At the r2SCAN level, Zr3Ru3As2Te (P-62m) shows an average volume per atom of 17.2 Å³/atom.